Task: estimate the PBE+D3(BJ) result for rock salt potassium iodide.
Answer: Poisson's ratio (Hill average) 0.287, longitudinal speed of sound in a polycrystal 2.606 km/s, transverse speed of sound in a polycrystal 1.423 km/s and elastic Debye temperature 135.0 K
Experimentally, KI (Fm-3m) has a Poisson's ratio of 0.283 (rock salt, single crystal, 300 K, Hill average of single-crystal constants, ultrasonic pulse), a longitudinal speed of sound of 2.536 km/s (rock salt, single crystal, 295 K, Hill average of single-crystal constants, ultrasonic pulse), a transverse speed of sound of 1.371 km/s (NaCl structure, polycrystal, derived from elastic constants and density, VRH average) and a Debye temperature of 130.8 K (NaCl structure, 0 K, from elastic constants, low-temperature limit).

Task: estimate the PW91 result for cubic rubidium germanium tribromide (RbGeBr3) (Pm-3m, no. 221) (at p = 2 GPa).
Answer: Poisson's ratio (Hill average) 0.299, longitudinal speed of sound in a polycrystal 3.508 km/s, transverse speed of sound in a polycrystal 1.880 km/s and elastic Debye temperature 197.2 K

Q: What does DFT (PBE) give for cubic PbCNi3 (Pm-3m, no. 221)?
A: The Poisson's ratio (Hill average) is 0.387, the longitudinal speed of sound in a polycrystal is 4.484 km/s, the transverse speed of sound in a polycrystal is 1.925 km/s and the elastic Debye temperature is 280.1 K.

Q: What does DFT (PBE) give for cubic strontium tin telluride (SrSn3Te4) (Pm-3m, no. 221)?
A: The Poisson's ratio (Hill average) is 0.255, the longitudinal speed of sound in a polycrystal is 3.440 km/s, the transverse speed of sound in a polycrystal is 1.972 km/s and the elastic Debye temperature is 200.7 K.

Q: What does r2SCAN meta-GGA give for cubic Li2Ca intermetallic (Fd-3m, no. 227)?
A: The Poisson's ratio (Hill average) is 0.296, the longitudinal speed of sound in a polycrystal is 4.993 km/s, the transverse speed of sound in a polycrystal is 2.689 km/s and the elastic Debye temperature is 292.3 K.

Task: estimate the RPBE+D3 result for gallium monoarsenide (GaAs).
Answer: Poisson's ratio (Hill average) 0.245, Vickers hardness (empirical estimate) 6.124 GPa, longitudinal speed of sound in a polycrystal 4.863 km/s, transverse speed of sound in a polycrystal 2.825 km/s and elastic Debye temperature 325.2 K
In the lab, it shows a Poisson's ratio of 0.24, a microindentation hardness of 7.5 GPa, a longitudinal speed of sound of 5.24 km/s, a transverse speed of sound of 3.35 km/s (300 K) and a Debye temperature of 345 K.

Q: What does DFT (PBEsol) give for cubic strontium magnesium titanium oxide (SrMgTi2O6) (Fm-3m, no. 225)?
A: The Poisson's ratio (Hill average) is 0.264, the longitudinal speed of sound in a polycrystal is 8.687 km/s, the transverse speed of sound in a polycrystal is 4.918 km/s and the elastic Debye temperature is 722.2 K.

Q: What does DFT-LDA give for cubic Pb4C3Ge (P-43m, no. 215)?
A: The Poisson's ratio (Hill average) is 0.298, the longitudinal speed of sound in a polycrystal is 3.682 km/s, the transverse speed of sound in a polycrystal is 1.974 km/s and the elastic Debye temperature is 238.7 K.